coherently strained Ni on Zn(0001) by r2SCAN+rVV10 (remark: this method missed its lab check on wetting) => energy per atom to add monolayer 1 from the unstrained bulk metal (negative if it wets) 0.62 eV, energy per atom to add monolayer 2 from the unstrained bulk metal 0.09 eV, energy per atom to add monolayer 3 from the unstrained bulk metal 0.05 eV, change in surface energy from the first monolayer, against the bulk metal 1.71 J/m², binding energy per atom of the first monolayer against free atoms (positive if bound) 4.23 eV, energy per atom to bury the first monolayer under the substrate's top layer -0.76 eV
product complex of the gas-phase ligand exchange Ti(N(CH3)2)4 + AlH(CH3)2 → TiH(N(CH3)2)3 + Al(N(CH3)2)(CH3)2, S = 0 by PBE0-D3(BJ)//ωB97X-D3(BJ) (remark: not checked against measurements) => enthalpy at 298 K relative to the separated reactants -140.4 kJ/mol
tetragonal (P42/nmc) phase of Hf₀.₅Zr₀.₅O₂ doped with Gd on 6.25% of cation sites, with 1.56% of the O sites vacant for charge compensation, epitaxially strained to the (111) plane of the polar phase at -1% biaxial strain, in its own lowest-energy orientation, single Hf₁₅Zr₁₅Gd₂O₆₃ SQS by DFT (LDA) (remark: the same calculation in r2SCAN+rVV10 missed its lab check; functionals disagree widely) => mean static permittivity (at fixed strain) 43.4, static permittivity normal to the film (at fixed strain, with its fourfold axis at about 55° to the film's normal) 49.9, lowest principal static permittivity (at fixed strain) 26.0, middle principal static permittivity (at fixed strain) 31.3, highest principal static permittivity (at fixed strain) 72.9
CCN(a) → CN(a) + C(a) on a tetragonal WSi₂(112) slab terminated by Si by RPBE//rev-vdW-DF2 => activation barrier from the adsorbed reactant 1.68 eV